## Sc8Te3Se (space group Amm2)
rMS-RPBEl results
remark: doubtful: it includes the strain energy of another functional's geometry
enthalpy of mixing ΔH_mix from the I4/mmm end members Sc2Te and Sc2Se: 12.32 meV/atom